We ran DD-PBE0 on HSE06 geometries on the Zr-Si pair (Zr_Hf–Si_Hf) in baddeleyite-type HfO2 (charge +1, spin 1/2, about C1 symmetry, nucleus: Si with 5 O at 1.70 to 1.89 Å, part of the defect, 2.76 Å from the atom with the most spin) and found that its net spin within the atom's Voronoi cell is -0.007 electrons.